DFT results

Calculations on the (In$_{Si}$–S$_{Si}$) defect complex in diamond cubic Si in Fd-3m (charge 0, spin 1/2, about C3v symmetry, nucleus: Si with 4 Si at 2.35 to 2.36 Å, 5.86 Å from the atom with the most spin, mean of 3 alike) with HSE06 (remark: probably depends on the cell's size; the isotropic part lacks core polarization) yield an isotropic ²⁹Si hyperfine coupling a of -16.4 MHz and an axial ²⁹Si hyperfine coupling b (A∥ = a + 2b) of -0.29 MHz.

With PBEsol on HSE06 geometries, we obtain for Hg on Si's site in 4H-SiC in P63mc (4H polytype, charge -1, spin 1/2, on the hexagonal site of Si, about C1 symmetry, nucleus: Si with 4 C at 1.85 to 1.90 Å, 5.01 Å from the atom with the most spin) (remark: rough, as it's sensitive to the k-mesh; the isotropic part lacks core polarization) an isotropic ²⁹Si hyperfine coupling a of 10.1 MHz and an axial ²⁹Si hyperfine coupling b (A∥ = a + 2b) of -1.51 MHz.

With r²SCAN on HSE06 geometries, we obtain for the (Al$_{Si}$–Sn$_{Si}$) defect complex in low quartz (SiO$_2$) (charge 0, spin 1/2, about C1 symmetry, nucleus: Si with 4 O at 1.61 to 1.62 Å, 3.68 Å from the atom with the most spin) (remark: HSE06, which gave the structure, may spread the hole too far; the isotropic part lacks core polarization) an isotropic ²⁹Si hyperfine coupling a of 12.8 MHz and an axial ²⁹Si hyperfine coupling b (A∥ = a + 2b) of -0.67 MHz.

Calculations on interstitial Rh in beta-Si3N4 in P63/m (charge +1, spin 1, about S6 symmetry, nucleus: Si with 4 N at 1.72 to 1.76 Å, 3.47 Å from the atom with the most spin, mean of 6 alike) with r²SCAN on HSE06 geometries (remark: the isotropic part lacks core polarization) yield an isotropic ²⁹Si hyperfine coupling a of 1.80 MHz and an axial ²⁹Si hyperfine coupling b (A∥ = a + 2b) of -0.31 MHz.